Calculated properties

compound; space group; case; method; remark; result
monoclinic hafnium oxide; P21/c, no. 14; complex formed by a sulfur-for-oxygen substitution and a barium-for-hafnium substitution, charge +1, spin 1/2, on the O site with 3 Hf at a mean 2.08 Å, about C1 symmetry, nucleus: Hf with 7 O at 2.09 to 2.27 Å and 1 S at 2.54 Å, 2.54 Å from the atom with the most spin; HSE06; "this charge is never the stable one; the isotropic part lacks core polarization"; "smallest-magnitude principal value of the ¹⁷⁷Hf hyperfine tensor -5.79 MHz; ¹⁷⁷Hf principal hyperfine coupling constant (middle by magnitude) -6.66 MHz; ¹⁷⁷Hf A-tensor eigenvalue of largest magnitude -6.99 MHz"
HZO; Pc, no. 7; complex formed by a gallium-for-hafnium substitution and an aluminum-for-zirconium substitution, polar orthorhombic phase, Hf and Zr in alternate (001) planes, charge -1, spin 1/2, about C1 symmetry, nucleus: Ga with 5 O at 1.92 to 2.12 Å, part of the defect, 2.31 Å from the atom with the most spin; r2SCAN on HSE06 geometries; this charge is never the stable one; "nuclear quadrupole coupling constant (NQCC) of gallium-69 33.7 MHz; atomic spin population (Voronoi partitioning) -0.004 electrons"
h-boron nitride; -; carbon-for-boron substitution, net spin moment: 0 μB for charge +1, 1 μB for charge 0; r2SCAN; such barriers missed their lab check, and real ones can be far lower; "classical barrier to electron trapping by the defect in charge state +1, from configuration-coordinate curves 2.25 eV; E_b (Marcus), electron capture, q = +1 0.79 eV; classical thermal barrier for hole capture from the 1D configuration-coordinate model, starting charge state 0 1.95 eV"
interstitial O in amorphous Ga-Zn oxide (Ga:Zn = 2:1); -; at a site where it rests at charge 0 as a peroxide ion, with O bonded to Ga at 1.89 Å, Ga at 2.00 Å, Zn at 2.45 Å, and O bonded to Zn at 1.97 Å, Ga at 2.07 Å, Fermi level at the conduction band minimum, against ½O2; HISS; "a learned potential made the glass; not checked against measurements, and a related check on crystals missed; a single hole may be bound too weakly; one site in one model"; formation energy in charge state -1 -0.30 eV
H3O⁺-assisted hydrolysis of Cd(OH)(H2O)2–SH (a cluster mimicking CdS) at the Cd–S bond in water; -; with 3 extra water molecules treated explicitly, 1 mol L⁻¹ etchant, via hydrolysis; ωB97M-V/SMD//B3LYP-D4; "this method missed its lab check; includes the metal's uptake of water; the metal may hold too few waters"; "Gibbs free energy of the reactant complex relative to the separated reactants at 25 °C -51.7 kJ/mol; Gibbs energy of the transition state relative to the separated reactants (2 Cd-O bonds form and Cd-S breaks, 25 °C) 1.5 kJ/mol; Gibbs free energy of the product complex relative to the separated reactants at 25 °C -11.0 kJ/mol"
rutile (titanium dioxide); -; complex formed by a fluorine-for-oxygen substitution and an aluminum-for-titanium substitution, charge -1, spin 1/2, about C1 symmetry, nucleus: Ti with 6 O at 1.92 to 2.00 Å, 3.57 Å from the atom with the most spin, mean of 2 alike; DD-PBE0 on HSE06 geometries; not checked against measurements; e²qQ/h of ⁴⁷Ti -13.0 MHz
initially bare NiSi(010), in the setting Pnma, whose b is the shortest axis, after adsorbing 3.5 S per nm²; -; 1.13 nm² cell; RPBE//r2SCAN+rVV10; "a rebuilt layer, which a real surface needn't reach; the starting surface has a lower form"; "work function 4.73 eV; Δφ vs. the unmodified surface 0.19 eV"
VN; P-6m2; Bi on V's site; RPBE on r2SCAN geometries; not checked against measurements; solution energy of Bi relative to bulk Bi and bulk V 9.17 eV
SiH3–H bond-breaking step SiH4* → SiH3* + H* on Si-terminated CoSi2(111) with 1.3 iPr-amd nm⁻² preadsorbed; -; 1.49 nm² cell, iPr-amd: N,N'-diisopropylacetamidinate; RPBE//rev-vdW-DF2; not checked against measurements; energy of reaction with all species adsorbed separately -0.48 eV
CHCCCHO adsorbed on the Ir (100) facet; -; -; optB88-vdW//rev-vdW-DF2; the same calculation in rev-vdW-DF2 missed its lab check; ΔE_f (vs. CH4(g), H2O(g), H2(g)) 4.51 eV
SiO2 layer on Si0.75Ge0.25(110) strained to match silicon in-plane; -; Si dangling bond (backed by three Si, a centre of the Pb family) with added Cl near the interface, in the Si0.75Ge0.25, 1.0 Å away from interface 1; r2SCAN; "one site in one model; the site was built around H, so may be tight; a lower structure may be missing; not checked against measurements"; "final-minus-initial energy of the passivation reaction, exchanging atoms with molecular Cl2, at E_F = E_v + E_g/2 of Si0.75Ge0.25 -2.58 eV; energy of passivation by HCl with release of 1/2 H2 (exothermic if negative), Fermi level at mid-gap of Si0.75Ge0.25 -1.61 eV"
vacuum-separated ZrO2 (111) slab containing 6 cation planes and constructed from the non-centrosymmetric orthorhombic structure (space group Pca2_1); -; polar direction c, 46 Å² surface cell with 1 H⁺ attached to the negative face and 1 OH⁻ to the positive face; r2SCAN+rVV10; not checked against measurements; "mean cation–anion bond length in cation layer 1 (numbered from the positively polarized face) 2.149 Å; mean cation–anion bond length in cation layer 2 (numbered from the positively polarized face) 2.148 Å; mean cation–anion bond length in cation layer 3 (numbered from the positively polarized face) 2.149 Å; mean cation–anion bond length in cation layer 4 (numbered from the positively polarized face) 2.147 Å; mean cation–anion bond length in cation layer 5 (numbered from the positively polarized face) 2.147 Å; mean cation–anion bond length in cation layer 6 (numbered from the positively polarized face) 2.124 Å"
In2O3 with an amorphous structure; -; "O atom (bonded to 4 In; 2.62 Å from the defect) at interstitial H (charge +1; as a hydroxyl; nearest metals In at 2.6 Å, In at 2.6 Å, In at 2.6 Å, In at 2.7 Å and In at 2.8 Å)"; LAK on r2SCAN geometries; "such values missed their lab check; a learned potential made the glass"; oxygen-17 quadrupolar coupling C_Q -2.88 MHz
hydrogen-terminated germanium (111) with one hydrogen atom on every surface atom; -; "band of the rock of CH3 bonded to Si (the 3rd highest in wavenumber of 3 such; one mode per cell) at the reacting site after the step Ge-H* + SiMe3(NMe2) → Ge-SiMe3* + HNMe2, 1.2 nm² per periodic cell"; r2SCAN+rVV10; the product may have lower forms; "band position (harmonic approximation) 683 cm-1; vibrational wavenumber in the harmonic approximation with hydrogen exchanged for deuterium 512 cm-1"
tetragonal molybdenum disilicide; I4/mmm, no. 139; potassium-for-molybdenum substitution; RPBE on r2SCAN geometries; "not checked against measurements; may not be converged with the cell's size"; solution energy of K relative to bulk K and bulk Mo 8.60 eV
β-silicon nitride; -; complex formed by a silicon-on-nitrogen antisite and an aluminum-for-silicon substitution, at the N site with 3 Si neighbors (average distance 1.74 Å), spin moment 1 μB in the -1 charge state and 0 μB in the -2 charge state; HSE06; "one charge is never the lowest (negative U); the pair isn't bound at some charges; such values missed their lab check"; "E_rel (q = -1, from the q = -2 geometry) 1.00 eV; mean number of phonons emitted (Huang–Rhys factor) on relaxing in charge state -1 from the charge -2 geometry 24; effective mode energy in charge state -1, one-dimensional -1/-2 configuration coordinate 36 meV; E_rel (q = -2, from the q = -1 geometry) 1.01 eV; mean number of phonons emitted (Huang–Rhys factor) on relaxing in charge state -2 from the charge -1 geometry 23; effective mode energy in charge state -2, one-dimensional -1/-2 configuration coordinate 38 meV"